## ZrO2 [P42/nmc]
r2SCAN results
volumetric mass density: 6.03 g/cc
energy relative to competing phases: 27 meV atom⁻¹
cohesive energy per atom: 7.51 eV per atom
expt.: density = 6.1 g/cm³ (tetragonal, high-temperature form); ZrO2 (phase not stated): cohesive energy = 7.573 eV per atom (heats of formation)